DFT results

## Al₂S₃ in R-3c, +1.5% biaxial strain in the (0001) plane
HSE06@PBE results
calculated minimum direct energy gap: 3.778 eV
expt.: unstrained Al2S3 (P61): band gap 4.1 eV

## CsAuSe in Cmcm
HSE06@PBE results
calculated minimum direct energy gap: 2.727 eV

## SnPt2S3Se3 in P3m1, -0.75% uniaxial strain along [11-20]
PBE0@PBE results
calculated minimum direct energy gap: 2.066 eV

## BaCa₂Sn₂Sr in Pmn2₁
DFT-LDA results
calculated minimum direct energy gap: 0.317 eV

## AuScSe₂ in P3m1, on the lattice of AuInSe2
optB88-vdW results
remark: doubtful: the gap is so narrow that the bands may be crossed or inverted
calculated minimum direct energy gap: 0.092 eV

## LaRbS₂ in R-3m, +1.2% biaxial strain in the (10-10) plane
HSE06@PBE results
calculated minimum direct energy gap: 3.814 eV

## BiNbO₆Sr₂ in P4/mmm
GGA-PBE results
calculated minimum direct energy gap: 0.933 eV

## AgBiOTe in P4/nmm, +3.38% shear strain between [100] and [001]
optB88-vdW results
remark: doubtful: the gap is so narrow that the bands may be crossed or inverted
calculated minimum direct energy gap: 0.506 eV